transition-state theory on rev-vdW-DF2//r²SCAN+rVV10 run on pristine W(110), reaction Hf(OtBu)4 → Hf(OtBu)3* + OtBu* (Hf(OtBu)4 = tetrakis(tert-butoxo)hafnium) at a full inhibitor layer of butanal (bound by butanal → C4H7O* + ½ H2; 4.0 per nm²), 1.48 nm² cell, gas at 10 Pa (remark: not checked against measurements; from a constrained structure, not a true saddle; with estimated vibrations) finished: log10 of the forward rate constant from the adsorbed state (s⁻¹) at 250 °C = -43.6
LAK on r²SCAN geometries run on amorphous InGaZnO_x (In/Ga/Zn molar ratio 3/1/2), O atom (bonded to 4 In at 2.08 to 2.27 Å), defect-free, quenched sample 7 (remark: such values missed their lab check; a learned potential made the glass) finished: ¹⁷O quadrupolar coupling constant C_Q = 4.12 MHz
r²SCAN ΔSCF on r²SCAN+rVV10 geometries run on a-HfO2 with OH coverage of 6.7 nm⁻², N atom (bonded to C and N, and to Hf of the surface) of intact adsorbed 1,2,4-triazole, coverage 0.84 per nm² (remark: its lab check passed, but had no case like this; one small patch, and a learned potential made the glass) finished: N 1s BE (vs. E_vac of the adsorbate-free surface, one-point calibration to experiment) = 405.15 eV
transition-state theory on r²SCAN+rVV10 run on amorphous SiO2 with 4.1×10¹⁴ OH/cm², reaction [C4H9O3P]H* + Hf(MeCp)2Me(OMe) → [C4H9O3P]Hf(MeCp)2(OMe)* + CH4 (Hf(MeCp)2Me(OMe) = methoxo(methyl)bis(methylcyclopentadienyl)hafnium) at a full inhibitor layer of butylphosphonic acid (bound by BuPO3H2 + OH* → PC4H10O3* + H2O; 3.4 per nm²), less one molecule per cell,, 1.45 nm² cell, gas at 10 Pa (remark: not checked against measurements; from a constrained structure, not a true saddle; one patch of a glass that a learned potential made; the slab has a lower form; the true top may be higher; with estimated vibrations) finished: log10 of the net rate per site in s⁻¹ at 150 °C, ignoring competing reactions = -1.5, log10 of the net rate per site in s⁻¹ at 250 °C, ignoring competing reactions = -2.0, log10 of the net rate per site in s⁻¹ at 350 °C, ignoring competing reactions = -2.2